Compound & Space group & Functional & B0 [GPa] \\
\hline
CsCN (caesium cyanide) & Pmmn & r2SCAN & 12 \\
CoGe (cobalt monogermanide) & P6/mmm & PET-OMat-S (machine-learned potential) & 158 \\